Calculated properties

formula  space group  case  theory  remark  result
HfZrSn₂S₈  C2/m, monoclinic  uniaxial [010] strain of +1%  r²SCAN  -  theoretical lowest direct bandgap 0.701 eV
P-AuBr  -  uniaxial [100] strain of -4.5%  r2SCAN+D4  without LO-TO splitting  ω_max(Γ) 242 1/cm
RuRhGa2  Fm-3m  on the lattice of RuCoGa2  PET-OMAD-S (machine-learned potential)  -  polycrystalline longitudinal sound velocity 6.266 km/s; polycrystalline transverse sound velocity 3.281 km/s; Debye temperature ΘD from the average sound velocity 471.5 K
In₂GaAlO₆  P-6m2, hexagonal  uniaxial [11-20] strain of -3%  MACE-MPA-0 (machine-learned potential)  -  strain energy per atom 5.907 meV per atom; uniaxial stress (tension positive) -5.508 GPa